r²SCAN+rVV10 gives CsAg2TaSe4 [Ama2] a modulus of elasticity in shear of 6.8 GPa and a Young's modulus of elasticity of 18.3 GPa. r²SCAN+rVV10 gives trigonal rubidium hexafluorogermanate a modulus of elasticity in shear of 19 GPa and a Young's modulus of elasticity of 47 GPa. r²SCAN+rVV10 predicts that Na2TiF6 (sodium hexafluorotitanate) [P321] has a modulus of elasticity in shear of 14 GPa and a Young's modulus of elasticity of 38 GPa.